Calculated properties

otherwise H-covered Ge(001)-2×1, reaction SiH2CH3* + H* → SiH2* + CH4(g) (elimination from an adsorbed fragment; the group's CH3 leaves with the other site's H) at neighbouring atoms of two dimers in one row (Ge-SiH2CH3 and Ge-H), 2.56 nm² cell / HSE06-D3(BJ)//r2SCAN+rVV10 with a ωB97M-V cluster correction (remark: not checked against measurements; a lower path may exist; a spin crossing wasn't calculated; a state with two lone dangling bonds may have a lower, spin-polarized form; other bonds change too; the path's product lies well above the lowest) / Ea,rev (from adsorbed products) 1.28 eV
sapphire (Al2O3), complex of H in an interstitial position and Hf substituting for Al, net spin 0 μB at charge +2 and 1 μB at charge +1, in a metastable form at charge +2 / r2SCAN (remark: one charge is never the lowest (negative U); the pair isn't bound at some charges; such values missed their lab check) / Franck–Condon relaxation energy in charge state +2 after a vertical transition from charge state +1 4.16 eV / Franck–Condon relaxation energy in charge state +1 after a vertical transition from charge state +2 2.36 eV
diamond cubic Si (space group Fd-3m), Ga on Si's site next to Pt on Si's site, charge 0, spin 1/2, about Cs symmetry, nucleus: Ga with 3 Si at 2.39 to 2.41 Å and 1 Pt at 2.50 Å, part of the defect, 2.5 Å from the atom with the most spin / DD-PBE0 on HSE06 geometries / ∫(ρ↑ − ρ↓) dV over the atom's Voronoi cell 0.017 electrons
Al (space group Fm-3m, cubic), S–vacancy complex, S next to 9 Al, including the vacancy's formation, S taken from H2S with release of H2 / PBEsol on rescaled r2SCAN geometries (remark: not checked against measurements) / solution energy without ZPE correction 0.60 eV / heat of solution with the ZPE correction calculated in r2SCAN 0.49 eV
a single Ag adatom on Mo(110) under 1.5% of biaxial compression / RPBE (remark: not checked against measurements) / minimum activation energy for surface diffusion by hopping 0.134 eV
amorphous SiO2 with one OH group to six Si (modelled as Si36O75H6), reaction Si-OH + H2S → Si-SH + H2O of one molecule with one Si-OH bond, at one 1.61 Å bond picked for a low transition state, with the attacked Si bonded to 4 O, and the leaving O to 1 H and 1 Si at an angle of 125° to the bond / transition-state theory on r2SCAN+rVV10 (remark: not checked against measurements; the glass is a bond-switching model; the highest of 2 saddles; no tunnelling or back reaction) / lg A at 900 °C (prefactor A in s⁻¹, incl. ZPVE contribution) 12.2
hydroxylated (-111) surface of monoclinic ZrO2 with 4.5 bridging OH groups per nm², C atom (bonded to 3 C) of intact adsorbed benzaldehyde, coverage 0.75 per nm² / HSE06 ΔSCF on r2SCAN+rVV10 geometries (remark: not checked against measurements; a bond of the surface opens) / core-level C 1s binding-energy shift (relative to C bonded to 3 C in gaseous benzaldehyde) -1.24 eV
one Ir interstitial in carbon-doped oxide (SiCOH) with a methyl-to-Si ratio of 1/3, charge +2, Fermi level at mid-gap, mean over cells' lowest sites / r2SCAN+rVV10 on r2SCAN geometries (remark: not checked against measurements; the glass is a bond-switching model) / solution energy relative to bulk Ir 7.94 eV / incorporation energy relative to an isolated Ir atom 0.36 eV
MoC (space group P-6m2, hexagonal), vacancy-mediated Sn diffusion, on C's site, paired with a vacancy of C / r2SCAN / q_Bader(Sn) at the transition state 0.01 e / local magnetic moment on Sn in the transition state 0 Bohr magnetons / relaxation volume at the saddle point 20.1 Å3 / d_min(Sn-Mo) at the TS 2.41 angstrom / d_min(Sn-C) at the TS 2.84 angstrom
reaction Ru(cyclo[C(CH(CH3)2)CHCHC(CH2)CHCH])* → Ru* + cyclo[C(CH(CH3)2)CHCHC(CH2)CHCH]* on Ru(0001) / harmonic transition-state theory on RPBE//rev-vdW-DF2 (remark: an adsorbate's ring lies on the surface, and has nearly left its metal) / log10(k1/s⁻¹), forward step, T = 200 °C 9.0 / log10(k1/s⁻¹), forward step, T = 300 °C 9.7 / log10(k1/s⁻¹), forward step, T = 400 °C 10.1
gas-phase proton-transfer reaction Ru(OH)F4 + H2O → Ru(OH)2F3 + HF / transition-state theory with Eckart tunneling on CCSD(T)//ωB97X-D3(BJ) (remark: the same calculation in ωB97M-V missed its lab check on rates; needs a change of spin, so may be far slower; overstated, as the saddle lies below the reactants; its basis overbinds saddles with such heavy atoms, so the barrier is probably too low) / log₁₀ of the high-pressure limiting rate coefficient in cm³ molecule⁻¹ s⁻¹ for the quartet channel at 100 °C -9.3 / log₁₀ of the high-pressure limiting rate coefficient in cm³ molecule⁻¹ s⁻¹ for the quartet channel at 200 °C -9.3 / log₁₀ of the high-pressure limiting rate coefficient in cm³ molecule⁻¹ s⁻¹ for the quartet channel at 300 °C -9.7 / log₁₀ of the high-pressure limiting rate coefficient in cm³ molecule⁻¹ s⁻¹ for the quartet channel at 400 °C -10.2
surface reaction CH3F* → CH3* + F* over ZrSi2(021), Si-terminated, axes c < a < b / rev-vdW-DF2 (remark: a structure isn't fully relaxed) / length of the breaking C-F bond in the transition state 1.88 angstrom / magnitude of the TS imaginary frequency with the slab atoms held fixed 366 1/cm / net Bader charge of the adsorbate at the transition state -0.44 e / ΔE_ZPE‡ for the forward reaction -0.12 eV
hydroxylated monoclinic HfO2(001), with 7.6 bridging OH per nm², surface O atom (bonded to 2 Hf, and to Hf of the adsorbate; 0.2 Å below the adsorbate-free surface's top heavy atom) beside the adsorbed product of the step O-H* + O-Hf(C5H5)(NMe2)2* → (O)2Hf(C5H5)(NMe2)* + HNMe2 (earlier: HfCp(NMe2)3 binds at O-H and loses NMe2 as HNMe2), coverage 0.95 per nm² / HSE06 ΔSCF on r2SCAN+rVV10 geometries (remark: its lab check passed, but had no case like this; the product may have lower forms) / O 1s core ionization energy (relative to the vacuum level of the surface with no adsorbate, calibrated using one experimental peak) 535.81 eV / ΔBE(O 1s) vs. the substrate peak 0.50 eV
interstitial O near the interface of Al2O3 on cation-terminated In0.5Ga0.5As(001), 3.0 Å into the In0.5Ga0.5As from interface 2, the lower cation-terminated (001) face of In0.5Ga0.5As against Al2O3, bonded to 1 As + 1 Ga at charge 0, bonded to 2 Al + 1 Ga at charge -2 / HSE06 (remark: one site in one model; shallow levels aren't counted) / lowest-energy charge state over the entire In0.5Ga0.5As bandgap 0.00 e
NF3/hydroxylated β-Ga2O3(010) with terminal and bridging OH coverages of 5.8 and 5.8 nm⁻² respectively, coverage 0.73 per nm², intact / RPBE-D3//r2SCAN+rVV10 (remark: not checked against measurements; at best metastable, as a reacted form is lower in r2SCAN+rVV10) / adsorption energy (negative if bound) -0.15 eV
one carbon atom introduced into the amorphous Ti35Si22N43 structure, mean over cells, no tunneling / r2SCAN + harmonic transition-state theory (remark: not checked against measurements; a most stable site has a host atom moved to another place, and a lower one may have been missed; a site's energy may be too low, if the glass itself settled; a cell of the glass isn't fully settled; the settled glass's own saddles weren't calculated, which makes the barrier unsure; for H in metallic glasses such barriers are mostly above the measured ones; a learned potential made the glass; may be off by several orders of magnitude) / log₁₀ D (D in m²/s) at 25 °C -52.2 / log₁₀ D (D in m²/s) at 100 °C -43.0 / log₁₀ D (D in m²/s) at 400 °C -26.7
aqueous conversion of [Mn(HNO3)(OH)(H2O)4]²⁺ (octahedral, quintet, ligand bound by 1 O, protonated at O) to [Mn(NO3)(H2O)5]²⁺ (octahedral, quintet, ligand bound by 1 O), balanced by liquid water; ligand, in any protonation state: nitrate / r2SCAN-D4/SMD//B3LYP-D4 with no outer waters (remark: not checked against measurements) / standard Gibbs free energy change at 25 °C -10.1 kJ/mol
β-phase Si3N4 (0001) surface with areal densities of 6.0 NH2/nm² and 6.0 NH/nm², band of the Hf-N stretch of N bonded to two C and Hf (mixed with the skeletal bend at N bonded to two C and Hf; one mode per cell) at the reacting site after the step N-Hf(NH2)(NMe2)2* + NH3 → N-Hf(NH2)2(NMe2)* + HNMe2 (earlier: Hf(NMe2)4 binds at N-H and loses NMe2 as HNMe2, then NH3 replaces the grafted group's NMe2 with NH2, releasing HNMe2), 1.5 nm² cell / rev-vdW-DF2 (remark: not checked against measurements; the product may have lower forms; less sure, as it couples to atoms that were held) / per-cell infrared absorption intensity for light polarized normal to the surface 0.2 km/mol
(CH3)2NNH2* → N(CH3)2* + NH2* on PF3/Rh(111) (PF3 precoverage = 3.0 nm⁻²), 1.01 nm² cell / optB88-vdW//rev-vdW-DF2 (remark: the same calculation in rev-vdW-DF2 missed its lab check on clean surfaces' barriers; the layer rearranges into a higher form than its reference, and a lower one may exist; any barrier to entering the layer is left out) / apparent activation energy relative to the gas-phase reactant -1.44 eV
wurtzite AlN (space group P63mc), Ca on Al's site next to interstitial H, charge +1, C1 symmetry, local vibrational mode: the highest of 3, mainly a stretch of N-H / r2SCAN / KE(defect H)/KE(mode) 0.94 / fraction of the mode's kinetic energy on one N atom 1.02 Å from the defect H atom 0.06 / angle of the mode eigenvector to the crystallographic c axis at the defect's hydrogen atom 71 degrees
amorphous indium gallium oxide with an atomic In:Ga ratio of 1:2, O atom (bonded to 3 Ga at 1.90 to 1.93 Å), defect-free, quenched sample 5 / LAK on r2SCAN geometries (remark: such values missed their lab check; a learned potential made the glass) / C_Q(¹⁷O) 3.62 MHz
amorphous In-Ga-Zn oxide (In:Ga:Zn = 1:4:1), O atom (bonded to 3 Ga at 1.88 to 1.90 Å), defect-free, quenched sample 6 / r2SCAN with semicore states (remark: such values missed their lab check; a learned potential made the glass) / C_Q(¹⁷O) 6.23 MHz
α-cristobalite SiO2(101) with 4.9 single silanols per nm², one impact of a neutral 50 eV Ar atom, incident along the normal, on a line that passes 0.60 Å from H 0.1 Å above the top and 1.31 Å from O 0.3 Å below the top, slab at 0 K, depths below the host's highest atom, negative above it / r2SCAN molecular dynamics (remark: the total energy wasn't well conserved; one trajectory, not a mean) / rise in potential energy 0.8 fs into the simulation -0.02 eV / rise in potential energy 5 fs into the simulation 0.05 eV / rise in potential energy 9.2 fs into the simulation 0.96 eV / rise in potential energy 13.4 fs into the simulation 4.99 eV / rise in potential energy 18.4 fs into the simulation 8.95 eV / rise in potential energy 23.6 fs into the simulation 6.74 eV
La2O3 in the amorphous state, reaction La-O + H2 → La-H + H-O of one molecule with one La-O bond, at one 2.39 Å bond picked for a low transition state and for a low product, with the attacked La bonded to 6 O, and the leaving O to 3 La at angles of 105° and 106° to the bond / transition-state theory on r2SCAN+rVV10 (remark: not checked against measurements; a learned potential made the glass; may be several orders of magnitude too high; the search is unsure in glasses with a metal; the attacked bond doesn't fully break; no tunnelling or back reaction) / log10 of the first-order rate constant in s⁻¹ at 25 °C for a molecule adjacent to the bond 11.4 / log10 of the rate in s⁻¹, normalized per bond, at the equilibrium gas loading for 1 bar and 25 °C 2.5
GaN (P63mc) with Hf on 2.78% of the Ga sites (1.2×10²¹ cm⁻³), periodic array of neutral dopants, at the undoped r2SCAN lattice, no spin-orbit coupling / HSE06 on r2SCAN geometries (remark: this method missed its lab check) / optical band gap widening of the undoped host with the same number of electrons in the rigid-band model 1.528 eV / optical mass for the same number of electrons added to the frozen bands of the undoped host 0.446 m_0 / rigid-band unscreened plasma energy of the pristine host at equal electron density 1.94 eV
SiH3CH3 on Si-terminated CoSi2(111) with 0.7 iPr-DAD nm⁻² preadsorbed, 1.49 nm² cell, iPr-dad: 1,4-diisopropyl-1,4-diazabutadiene / RPBE//rev-vdW-DF2 (remark: the same calculation in rev-vdW-DF2 missed its lab check on clean surfaces) / adsorption energy E_ads (negative = bound) 0.16 eV
SiO2 on InGaZnO4 (both amorphous), In atom (bonded to 4 O at 2.12 to 2.18 Å and 1 N at 2.14 Å; bonded to the added N; 0.9 Å into the amorphous InGaZnO4 from the interface) at an O vacancy with added NH (charge 0; 1.6 Å into the amorphous InGaZnO4 from the interface) in a stack / HSE06 ΔSCF (remark: atoms' shifts narrowly missed their lab check; one small model of the interface) / In 3d XPS peak shift toward higher binding energy from the average position inside the amorphous InGaZnO4 before the defect is introduced 0.81 eV
C-type Y2O3, Al substituting for Y, charge +2, spin 1, on the Y site with 6 O at a mean 2.28 Å, about C2 symmetry, nucleus: O with 3 Y at 2.24 to 2.34 Å, with the most spin, mean of 2 alike / HSE06 / ¹⁷O HFC principal value Aii (lowest in magnitude) 39.1 MHz / principal component of A(¹⁷O) with the second-largest magnitude 39.8 MHz / ¹⁷O principal hyperfine coupling constant (largest in magnitude) -142 MHz / A_iso^core(¹⁷O) 51.5 MHz
rhombohedral Sb2Te3 (space group R-3m), interstitial Au / DD-RSH-CAM (remark: a lower state may be missing; a charge may not be stable; a further charge may be stable; this method missed its lab check) / highest stable defect charge state 1 e / minimum stable charge q_min -1 e
In dangling bond with two As and two O back-bonds close to the interface between Al2O3 and the In-terminated InAs(001) surface, 1.0 Å into the InAs from interface 1, the upper cation-terminated (001) face of InAs against Al2O3, total charge 0, reaction: In• + NH3 → In-NH2 + H / LC-ωPBE + transition-state theory with a kT/h prefactor (remark: one path at one site in one model; the released atom ends up bonded, not free; an end point may not be fully relaxed; may include a change elsewhere in the stack; not checked against measurements) / log10 of the reverse-reaction rate per second with zero-point vibrational energy correction, 125 °C -3.2 / log10 of the reverse-reaction rate per second with zero-point vibrational energy correction, 400 °C 3.6
α-AlF3 (space group R-3c), interstitial K / DD-RSH-CAM (remark: a lower state may be missing; the host's gap may be too wide; this method missed its lab check) / (0/1+) defect level above the top of the valence band 14.64 eV / (0/1+) defect level below the bottom of the conduction band 0.89 eV
Cl-covered Ge(001)-2×1, reaction SiH2(g) + Cl* → SiH2Cl* (insertion in a surface bond) at a surface Sn atom next to Ge, 2.56 nm² cell / rev-vdW-DF2//r2SCAN+rVV10 (remark: not checked against measurements; a lower path may exist) / energy barrier measured from the adsorbed state 0.23 eV / reverse barrier height Eb,rev 1.41 eV